- tetragonal intermetallic TaZn<sub>3</sub> (space group #123), substitutional W impurity at the Ta site (WTa), 1 in 8: r2SCAN meta-GGA average DOS within approximately ±0.4 eV of the Fermi level 0.256 states/eV per atom